Calculated properties

Q: What does RPBE//r²SCAN+rVV10 give for the ligand transfer F* + NbCl5 → Cl* + NbFCl4, which hands Cl to a top Ga atom (originally bonded to 3 F and 2 O) on fluorinated β-Ga₂O₃ (010) surface with an F coverage of 11.6 nm⁻² (1.37 nm^2 surface supercell) (remark: not checked against measurements; the surface is metastable, as it has a lower form)?
A: The ΔE_min of the bound states found relative to the separated reactants is -0.77 eV.

Task: estimate the r²SCAN+rVV10 result for the ligand transfer F* + Si(CH3)4 → CH3* + SiF(CH3)3, which hands CH3 to a top Al atom (originally bonded to 5 F) on α-AlF3(11-20) (1.39 nm² cell) (remark: not checked against measurements).
Answer: ΔE_min of the bound states found relative to the separated reactants -1.33 eV and E(separated products) − E(most strongly bound state found) 1.50 eV

Q: What does r²SCAN+rVV10 give for the ligand transfer F* + TiCl4 → Cl* + TiFCl3, which hands Cl to a top Hf atom (originally bonded to 5 F and 3 O; already with 2 Cl in place of as many F; already 2.8 Å from its original site) on surface-fluorinated monoclinic HfO₂(-111) (F coverage: 18.3 atoms/nm²) (1.31 nm^2 surface supercell) (remark: not checked against measurements; the starting surface has a lower form; the surface is metastable, as it has a lower form)?
A: The ΔE_min of the bound states found relative to the separated reactants is -1.55 eV and the E(separated products) − E(most strongly bound state found) is 1.79 eV.

Task: estimate the RPBE//r²SCAN+rVV10 result for the ligand transfer F* + SiHCl(CH3)2 → Cl* + SiHF(CH3)2, which hands Cl to a top Ga atom (originally bonded to 5 F) on GaF₃(01-12) at its fivefold site (2.01 nm^2 surface supercell) (remark: not checked against measurements).
Answer: ΔE_min of the bound states found relative to the separated reactants -0.83 eV